DFT results

1. Ni2Pd2SiGe3 (Pm, #6), +2% biaxial strain parallel to (001): DFT-PBE calculated band gap 0.00 eV
2. ordered Si0.125Ge0.875 (P-43m, #215), +2% biaxial strain parallel to (110): AM05 calculated band gap 0.00 eV
3. CuSb4 (copper antimonide) (Ccce, #68): TPSS calculated band gap 0.00 eV
4. BiF3 (Pnma), -4.5% biaxial strain in the (001) plane: HSE06@PBE calculated band gap 5.80 eV